Simulation summary

Within DFT (LDA), a (100) slab of Ag5Pt2 (about 9 Å thick ({310} on the underlying cubic axes), with Li for the outermost Ag) is found to have a work function Φ of 4.81 eV.